Computed values

Within HSE (25% exact exchange in Si, 33% in Ge) defect energies in mass action, gallium-doped germanium with a dopant concentration of 10^20.47 cm⁻³, grown at 900 °C under a hydrogen partial pressure of 10^0 bar and subsequently annealed at 725 °C (remark: in holes, at the solubility limit) is found to have a log10 of the doping limit per cm³ of 20.72.

GaAs with 25% GaP, doped with 10^19.25 cm⁻³ C, grown at 725 °C with anion share 0 was studied in VASP (PBEsol with hybrid band edges) (remark: in holes, at the solubility limit), where its log10 of the doping limit per cm³ equals 15.12.

Within VASP (PBEsol), WS2 with Nb impurities at 10^19.5 cm⁻³, grown at 700 °C under conditions corresponding to 0.8 on a scale from anion-poor (0) to anion-rich (1) (remark: in holes, at the solubility limit) is found to have a log10 of the doping limit per cm³ of 20.68.

Within HSE (33% exact exchange) defect energies in mass action, ZnTe with As impurities at 10^19.9 cm⁻³, grown at 1000 °C under conditions corresponding to 0.2 on a scale from anion-poor (0) to anion-rich (1) (remark: in holes, at the solubility limit) is found to have a log10 of the doping limit per cm³ of 19.75.